Calculated properties

* AlGa3O4F4 in P-6m2: DFT (LDA) volume 11.1 Å³/atom
* Ru2PtCuAl2 in C2: DFT (r2SCAN) volume 13.7 Å³/atom
* Sr3InO in Pm-3m: HSEsol calculated band gap 0.00 eV
* CaIrRh in Imma, lattice fixed to that of SrIrRh: hybrid DFT (HSE06) calculated band gap 0.00 eV
* LuO2 in C2/m: MS2 calculated band gap 4.31 eV
* Cu3NbSeTe3 in R3m: DFT (r2SCAN) lattice constant a 8.279 Å, lattice constant c 10.34 Å, density 6.052 g/cm³, mean distance to the nearest neighbour 2.509 Å
* HfSiC2 in Cm: DFT (r2SCAN) formation energy -0.23 eV/atom
* Hf4AuGa in I422: HISS volume 20.3 Å³/atom
* Rh2Co3Ni in C2/m, +2% uniaxial strain along [001], other dimensions held: SevenNet-l3i5 (machine-learned potential) energy relative to the unstrained cell 4.210 meV/atom, uniaxial stress, positive in tension 5.458 GPa
* ordered Mg0.5Zn0.5Se in R-3m: hybrid DFT (HSE06) calculated band gap 1.23 eV
* InGaAsBi in P3m1: PET-OMAD-S (machine-learned potential) bulk modulus 46 GPa
* HfGeO4 in Cmmm, biaxially strained by +2% in the (001) plane: DFT (r2SCAN) calculated band gap 2.18 eV